Calculations on C13H13NO2 [Cc, monoclinic] with r2SCAN+rVV10 yield a VB1–VB2 splitting of 0.01 eV.